Simulation summary

Formula & Symmetry & System & Method & Result & measured \\
\hline
CuVMoO6 & C2/m & - & r²SCAN+U+rVV10 & D_calc 4.96 g cm⁻³; E_compound − E_competing phases 37 meV/atom & - \\
Au4Ti10N7 & P-3m1 & no spin & DFT (r2SCAN) & D_calc 8.93 g cm⁻³; cohesive energy (E_coh) 5.91 eV atom⁻¹; DOS at EF 0.427 per eV per atom & - \\
Sb & P-3m1 & - & r²SCAN+D4 & D_calc 5.80 g cm⁻³; DOS at EF 0.166 per eV per atom & Sb (α, R-3m): density = 6684 kg/m³ (293 K) \\
Y8Ru3Pd21 & Fm-3m & - & DFT (r2SCAN) & D_calc 9.83 g cm⁻³; E_compound − E_competing phases 81 meV/atom; cohesive energy (E_coh) 5.04 eV atom⁻¹; DOS at EF 0.48 per eV per atom & - \\
La3CSb & Cmmm, no. 65 & - & DFT (r2SCAN) & D_calc 6.51 g cm⁻³; cohesive energy (E_coh) 5.11 eV atom⁻¹; DOS at EF 0.675 per eV per atom & - \\
t-aluminium fluoride & - & - & DFT (r2SCAN) & D_calc 2.98 g cm⁻³; E_compound − E_competing phases 23 meV/atom; cohesive energy (E_coh) 5.40 eV atom⁻¹ & AlF3 (R-3c): cohesive energy = 2067.5 kJ/mol, or 5.3571 eV per atom (298 K, standard enthalpy of atomisation); AlF3 (trigonal, R-3c): density = 3.1 g/cm³ \\
intermetallic Cu3Sn & P4/nmm, no. 129 & - & DFT (r2SCAN) & D_calc 8.26 g cm⁻³; cohesive energy (E_coh) 3.62 eV atom⁻¹; DOS at EF 0.379 per eV per atom & Cu3Sn (orthorhombic Cu3Ti type, Pmmn): density = 8.9 g/cm³ \\
intermetallic Mg2ZrIn4 & I4/mmm, no. 139 & - & r²SCAN+rVV10 & D_calc 5.98 g cm⁻³; E_compound − E_competing phases 9 meV/atom; cohesive energy (E_coh) 3.15 eV atom⁻¹; DOS at EF 0.26 per eV per atom & - \\